Calculated properties

Q: What does r2SCAN meta-GGA give for Sc6SeO12 in R-3?
A: The density ρ is 4.32 g/cm³, the decomposition energy ΔEd (compound minus competing phases) is 2 meV atom⁻¹ and the cohesive energy is 6.40 eV per atom.

Task: estimate the r2SCAN meta-GGA result for Rh5Cd2SiB2 in Pmm2 (ISPIN = 1).
Answer: density ρ 9.96 g/cm³, cohesive energy 5.08 eV per atom and electronic density of states at the Fermi level N(EF) 0.364 per eV per atom

Task: estimate the r2SCAN meta-GGA result for Fe3GaB2 in P6/mmm.
Answer: density ρ 6.69 g/cm³, decomposition energy ΔEd (compound minus competing phases) 340 meV atom⁻¹, cohesive energy 4.75 eV per atom and electronic density of states at the Fermi level N(EF) 0.28 per eV per atom

Task: estimate the r²SCAN+rVV10 result for FrDySe2 in R-3m.
Answer: density ρ 6.93 g/cm³ and decomposition energy ΔEd (compound minus competing phases) -85 meV atom⁻¹